isotropic Eliashberg theory in r²SCAN gives LiMo3N4 (No. 160) a superconducting temperature by isotropic Eliashberg theory in r2SCAN of 6.9 K.

isotropic Eliashberg theory in r²SCAN gives Sc3Si5 (P-62m) a superconducting temperature by isotropic Eliashberg theory in r2SCAN of 2.0 K.

isotropic Eliashberg theory in r²SCAN predicts that Th4OsCSb2 (P-3m1) has a superconducting temperature by isotropic Eliashberg theory in r2SCAN of 2.7 K.

isotropic Eliashberg theory in r²SCAN predicts that Mo5Ge2As2 (No. 12) has a superconducting temperature by isotropic Eliashberg theory in r2SCAN of 0.0 K.

isotropic Eliashberg theory in r²SCAN gives LaNiGa2 (No. 12) a superconducting temperature by isotropic Eliashberg theory in r2SCAN of 4.7 K.

isotropic Eliashberg theory in r²SCAN predicts that Cu5HgSn2Te4Se4 (No. 111) has a superconducting temperature by isotropic Eliashberg theory in r2SCAN of 0.0 K.

isotropic Eliashberg theory in r²SCAN gives CsNb6S8 (No. 174) a superconducting temperature by isotropic Eliashberg theory in r2SCAN of 0.9 K.